First-principles data

SevenNet-l3i5 (machine-learned potential) predicts that the neutral Ni self-interstitial (Ni_i) in NiPd3Se4 (space group No. 84) (vs. pure elements, 32 atoms/cell) has a defect formation energy of 0.66 eV.
DFT (PBEsol) gives a neutral vacant Zn site (Va_Zn) in ZnNi4 (space group No. 166) (35-atom host supercell, Ni-rich regime) a defect formation energy of 0.69 eV.
PET-OMat-S (machine-learned potential) gives a neutral Rb vacancy (site 1 of 2) in Rb2CaThSe4 (space group P2/m) (32-atom cell, from the pure elements) a defect formation energy of 2.24 eV.
DFT (r2SCAN) predicts that a neutral Cd vacancy (site 2 of 3) in Cd6S5Se (space group C2) (36-atom cell, from the pure elements) has a defect formation energy of 4.55 eV.
DFT (r2SCAN) predicts that a neutral vacant Ni site (Va_Ni) in NiFe2V (space group No. 123) (vs. pure elements, 32 atoms/cell) (remark: doubtful) has a defect formation energy of 2.23 eV.
DFT (PBEsol) predicts that a neutral Na-on-Zr antisite in Na2MgZrSe4 (space group P2/m) (32-atom cell, from the pure elements) has a defect formation energy of 4.60 eV.
PBEsol+D3 gives a neutral vacant Si site (Va_Si) in barium monosilicide (space group No. 62) (32-atom host supercell, Si-rich regime) (remark: doubtful: it includes the strain energy of another functional's geometry) a defect formation energy of 1.73 eV.
SevenNet-0 (machine-learned potential) gives a neutral vacant Sc site (Va_Sc) in GaPdSc (space group No. 187) (vs. pure elements, 36 atoms/cell) a defect formation energy of 2.25 eV.